DFT results

formula	space group	functional	result
Co$_2$ZrSi$_2$	I4/mmm, no. 139	DFT-PBEsol	elastic constant C$_{33}$ 350.7 GPa; elastic constant C$_{44}$ 125.2 GPa; Poisson's ratio (Hill) 0.251; polycrystalline longitudinal sound velocity 7.330 km/s; transverse wave speed c$_T$ in a polycrystalline solid 4.227 km/s; Debye temperature Θ$_D$ from the average sound velocity 592.0 K
Y$_4$InSe$_3$	I4/mmm, no. 139	DFT-PBEsol	elastic constant C$_{33}$ 186.2 GPa; elastic constant C$_{44}$ 25.13 GPa; Poisson's ratio (Hill) 0.265; polycrystalline longitudinal sound velocity 4.650 km/s; transverse wave speed c$_T$ in a polycrystalline solid 2.629 km/s; Debye temperature Θ$_D$ from the average sound velocity 299.7 K
Mo$_4$Ni$_3$	P6/mmm, no. 191	BEEF-vdW	elastic constant C$_{33}$ 477.1 GPa; elastic constant C$_{44}$ 83.60 GPa; Poisson's ratio (Hill) 0.334
Sr$_2$RhAgN	P4/mmm, no. 123	hybrid DFT (HSE06)	elastic constant C$_{33}$ 283.1 GPa; elastic constant C$_{44}$ 24.69 GPa; Poisson's ratio (Hill) 0.274; polycrystalline longitudinal sound velocity 4.369 km/s; transverse wave speed c$_T$ in a polycrystalline solid 2.439 km/s; Debye temperature Θ$_D$ from the average sound velocity 286.9 K